DFT results

At the DFT-r2SCAN level, the point defect La_Nb in cubic SnNb3 (1 out of 24) shows a substitution energy E_sub of 1.94 eV. At the DFT-PBEsol level, the point defect Pd_Ni (site 1 of 5) in tetragonal GaNi14V (P4/mmm, tetragonal) (1 out of 28) shows a substitution energy E_sub of 0.28 eV.